Compound & Space group & System & Functional & Remark & Result \\
\hline
Ag1 Br6 Gd1 Na2 & R-3, No. 148 & (10-11)-oriented surface & r2SCAN+rVV10 & - & adsorption energy of CO by the try's functional -0.364 eV; length of the adsorbed CO's bond 1.123 Å \\
zinc-blende GaAs & F-43m & (110) surface & r2SCAN meta-GGA & on (110), C next to Ga, H to As & barrier to splitting adsorbed CH4 in r2SCAN 1.82 eV; barrier to splitting gaseous CH4 in r2SCAN 1.736 eV; energy of CH4's fragments side by side in r2SCAN 0.33 eV; transition-state energy for splitting CH4 in r2SCAN 1.74 eV \\
Pd3 S8 & R-3, No. 148 & - & r2SCAN+rVV10 & - & formation energy -0.25 eV per atom \\
Ga2 Zn1 Zr1 & P4/mmm, No. 123 & (111)-oriented surface, sites: 1 & RPA, on RPBE's structures & - & adsorption energy of H in the RPA -0.31 eV \\
Mn2AlCr3Se8 & R-3m & - & r2SCAN+rVV10 & - & volume 21.4 Å³ per atom \\
Ru1 S32 Ti15 & R-3m, No. 166 & - & r2SCAN meta-GGA & - & formation energy -1.40 eV per atom \\
Mg1 N2 Ti1 & R-3m, No. 166 & - & r2SCAN+rVV10 & - & shear modulus 174 GPa; Young's modulus 413 GPa \\
Fe5 Ga1 Ge2 & I4/mmm, No. 139 & (101)-oriented surface & RPBE & - & adsorption energy of C by RPBE 2.40 eV \\